First-principles data

r²SCAN predicts that GaCr5Se8 (space group F-43m) has a plasma energy of 0.54 eV, a v$_F$,rms of 2.14 ×10⁵ m/s, a product of resistivity and mean free path of 563 ×10⁻¹⁶ Ω m² and a spin polarization of the current of -76 %.